Within rev-vdW-DF2, tetragonal double perovskite Sr2GaSbO6 is found to have a formation enthalpy of -2.4 eV/atom.

Cs3Y2Cu3Br12 (space group P1) was studied in r²SCAN+rVV10, where its formation enthalpy equals -1.6 eV/atom.

Within DFT (r2SCAN), KNa2AuO2 (space group Pnnm) is found to have a formation enthalpy of -1.2 eV/atom.

Within DFT (PBE), BaLa3 (space group Pm-3m) is found to have a formation enthalpy of 0.2 eV/atom.

CsPt3Ag2 (space group P6/mmm) was studied in DFT (PBE), where its formation enthalpy equals 0.1 eV/atom.

Experiment gives Pd5B2 (C2/c) a formation enthalpy of -179.3 kJ/mol (Mn5C2 type). Within DFT (r2SCAN), Pd5B2 (space group C2/c) is found to have a formation enthalpy of -0.3 eV/atom.

KPdAs (space group P4/nmm) was studied in r²SCAN+rVV10, where its formation enthalpy equals -0.5 eV/atom.

GaOBr (space group Pca2_1) was studied in r²SCAN+rVV10, where its formation enthalpy equals -1.6 eV/atom.

Experiment gives ZnSO4·H2O (C2/c) a formation enthalpy of -310.6 kcal/mol for ZnSO4(H2O) (298 K). gunningite (ZnSO4·H2O) was studied in r²SCAN+rVV10, where its formation enthalpy equals -1.5 eV/atom.

Ta2Os (space group P4/nmm) was studied in DFT (r2SCAN), where its formation enthalpy equals -0.1 eV/atom.

KInO2 (space group R-3m) was studied in DFT (r2SCAN), where its formation enthalpy equals -1.8 eV/atom.

Within DFT (r2SCAN), MgTi3C2 (space group P6_3/mmc) is found to have a formation enthalpy of -0.7 eV/atom.

Li2BeO2 (space group I-42d) was studied in DFT (r2SCAN), where its formation enthalpy equals -2.4 eV/atom.

ThNH (space group Pnma) was studied in r²SCAN+rVV10, where its formation enthalpy equals -1.5 eV/atom.

Within DFT (PBE), BaIr3B2 (space group P6/mmm) is found to have a formation enthalpy of -0.4 eV/atom.

β-HfNBr (space group R-3m) was studied in r²SCAN+D4, where its formation enthalpy equals -1.9 eV/atom.

Ca(HF)(AsF6)2 (space group P2_1/c) was studied in DFT (r2SCAN), where its formation enthalpy equals -2.6 eV/atom.

Within r²SCAN+rVV10, ScGeTe (space group I4/mmm) is found to have a formation enthalpy of -0.9 eV/atom.

LaThB2C2 (space group C2/m) was studied in DFT (r2SCAN), where its formation enthalpy equals -0.5 eV/atom.

BaLaY2In4 (space group P4/mmm) was studied in DFT (PBE), where its formation enthalpy equals -0.5 eV/atom.

Within DFT (r2SCAN), UFe2GeSi (space group I4mm) is found to have a formation enthalpy of -0.3 eV/atom.

Within DFT (r2SCAN), La2TeF4 (space group R-3m) is found to have a formation enthalpy of -3.9 eV/atom.

KNdTi2O6 (space group Amm2) was studied in DFT (r2SCAN), where its formation enthalpy equals -3.2 eV/atom.

ZrMoP (space group P-62m) was studied in DFT (PBE), where its formation enthalpy equals -1.0 eV/atom.

Within HSE06+D3, Cu4TeI2 (space group R3m) (spin-restricted) is found to have a formation enthalpy of -0.2 eV/atom.

Li3Ca3LaN4 (space group Pm) was studied in DFT (r2SCAN), where its formation enthalpy equals -0.8 eV/atom.

vacancy-ordered double perovskite Tl2ZrCl6 (space group Fm-3m) was studied in r²SCAN+rVV10, where its formation enthalpy equals -1.8 eV/atom.

Y4Ni2CdSn (space group I4/mcm) was studied in BEEF-vdW, where its formation enthalpy equals -0.5 eV/atom.

NaB5C (space group P4mm) was studied in DFT (r2SCAN), where its formation enthalpy equals -0.2 eV/atom.

BaRh2B2 (space group I4/mmm) was studied in DFT (PBEsol), where its formation enthalpy equals -0.5 eV/atom.

Within DFT (r2SCAN), EuCuSF (space group P4/nmm) is found to have a formation enthalpy of -2.3 eV/atom.

Li3ZnGaS4 (space group Pc) was studied in DFT (r2SCAN), where its formation enthalpy equals -1.2 eV/atom.